HfNbRh6 (space group P4/mmm) was studied in r²SCAN, where its density of states within about 0.4 eV of the Fermi energy equals 0.691 states/eV per atom. the LiBi3O4At2(110) surface (space group Amm2) (5.9 Å thin film) was studied in PET-MAD-S 1.6+D3(BJ) (machine-learned potential), where its surface energy per unit area equals 0.6 J m-2. Within vdW-DF-cx, a slab model of the (100) surface of Mn3Ga2Al2 (about 8 Å thick, orientation given in the ordered crystal's axes, with tin in place of the outermost aluminum) is found to have a theoretical VBM–CBM gap of 0.0 eV. aluminum chloride (AlCl3) (space group R-3) was studied in PET-OMat-S+D3(BJ) (machine-learned potential), where its highest Γ-point phonon frequency of the simulation cell equals 441.4 1/cm. Within HSE, a neutral Ag-on-Y antisite (next to 5 Ag and 3 Ga) in Y4Ag3Ga (space group R-3m) (32-atom cell, from the pure elements) (remark: doubtful: it includes the strain energy of another functional's geometry) is found to have a ΔEf of 1.1 eV. Within r²SCAN, neutral interstitial Ba (Ba_i) in BaPd2Cu3 (space group P6/mmm) (36-atom host supercell) is found to have a greatest distance moved by any host atom of 1.019 Å. the CaLaAgTe3(010) surface (space group P2_1/m) (10.8 Å thin film) was studied in PBEsol+D3(BJ), where its electron affinity equals 4.0 eV. Within HSE, the Rb2Te5(110) surface (space group C2/m) (13.5 Å thin film) is found to have an electron affinity of 2.5 eV. MnFe4Co2Ni (space group I4/mmm) was studied in r²SCAN, where its lattice parameter a equals 5.696 Å and its c-axis length equals 5.722 Å. the La2ZnSi(010) surface (space group P2_1/m) (4.1 Å thin film) was studied in r²SCAN, where its workfunction equals 2.4 eV. Within r²SCAN+rVV10, a substitutional Mn impurity at the Mo site (Mn_Mo) in D019 MoCo3 (1 in every 6 substituted) (remark: doubtful: it includes the strain energy of another functional's geometry) is found to have a ΔE_sub of 0.2 eV. the GeSc2Te4(100) surface (space group I-4m2) (5.8 Å thin film) was studied in r²SCAN, where its theoretical smallest direct gap equals 1.386 eV. Within GGA-PBEsol, a (11-20) slab of diiron silicide (Fe2Si) (space group P-3m1) (5.8 Å thin film) is found to have a magnetization M of 1.1 μB/atom. Mg3Zn2In (space group P4/mmm) was studied in LDA (VWN), where its theoretical VBM–CBM gap equals 0.0 eV. Ga4Se3S (space group C2/m) was studied in r²SCAN-L (remark: doubtful: it includes the strain energy of another functional's geometry), where its heat of formation equals -0.7 eV/atom. The (010) surface of Pb3Zn2S5 (space group C2/m) (4.1 Å film) was studied in HSE, where its theoretical smallest direct gap equals 2.563 eV. Within GGA-PBEsol, Ti2GaSi3 (space group Amm2) is found to have a density of states within about 0.2 eV of the Fermi energy of 0.330 states/eV per atom. Within MS-PBEl, a substitutional C impurity at the N site (C_N) in ordered Sr2NBr0.5I0.5 (space group R-3m) (1 in every 8 substituted) (remark: doubtful: differences from other cells or methods may come from unequal k-meshes, smearings or other settings) is found to have a largest local magnetic moment (spin contribution) of 0.302 μB. The (110) surface of La2Ti2O7 (space group C2/m) (17.3 Å film) was studied in r²SCAN+rVV10, where its E_vac − E_VBM equals 6.3 eV. Within HSE, CaHCl2 (space group P-1) is found to have a theoretical maximum gap around the Fermi energy of 7.393 eV and a theoretical ε(lowest unoccupied) − ε(highest occupied) of 7.393 eV. The (100) surface of In3Ga2AsSb4 (space group Imm2) (4.4 Å film) was studied in r²SCAN, where its mean nearest-neighbour distance equals 2.650 Å, its film thickness measured between the outermost atomic centers equals 3.351 Å and its separation of the closest pair of atoms equals 2.585 Å. A slab model of the (110) surface of MgSbSe2Br (about 11 Å thick, orientation given in the ordered crystal's axes, with iodine in place of the outermost bromine) was studied in WC, where its E_vac − E_VBM equals 5.7 eV. LaPtRhGe2 (space group P4/nmm) was studied in r²SCAN+SOC, where its volume equals 19 Å3/atom. Within DFT-LDA, NaTaOCl4 (space group C2/m) is found to have a theoretical smallest direct gap of 2.885 eV. Within r²SCAN, a two-dimensional crystal of CoTeMoO6 (space group P2_12_12) (layer count 1) (remark: not the ground state) is found to have an E_vac − E_VBM of 6.5 eV. Within GFN1-xTB (tight binding), a neutral Nb vacancy in NbSi7C8 (space group P-4m2) (64-atom cell) is found to have a density of states within about 0.4 eV of the Fermi energy of 0.253 states/eV per atom. A slab model of the (100) surface of YFe4Ge2 (approximately 7 Å thick) was studied in GGA-PBEsol, where its magnetization M equals 0.7 μB/atom. Within r²SCAN, a substitutional Mg impurity at the Pt site (Mg_Pt) in half-Heusler TiPtGe (space group F-43m) (1 in every 8 substituted) is found to have a lattice parameter a of 5.989 Å, an average of the 8 shortest interatomic distances from the doping site of 2.662 Å and a relative change in volume per atom of 2.098 %. Within HSE12s, the (100) surface of Na2PtTe2 (space group Cmc21) (7.8 Å film) is found to have an electron affinity of 3.3 eV. Mg8Al4Ta4SeN15 (space group P1) was studied in HISS, where its theoretical maximum gap around the Fermi energy equals 3.237 eV, its theoretical ε(lowest unoccupied) − ε(highest occupied) equals 1.527 eV and its largest local magnetic moment (spin contribution) equals 0.354 μB. A slab model of the (001) surface of Au2Cu (approx. thickness 11 Å, Zn instead of the outermost Au) was studied in DFT-LDA, where its density of states within about 0.2 eV of the Fermi energy equals 0.306 states/eV per atom. A neutral Ru-on-Co antisite defect (Ru_Co) (next to 8 Al, 3 Co and 3 Ni) in RuCo2Ni3Al6 (space group Pmm2) (24-atom host supercell) was studied in GGA-PBEsol, where its average outward movement of the atoms coordinating the defect site equals 0.023 Å and its greatest distance moved by any host atom equals 0.043 Å.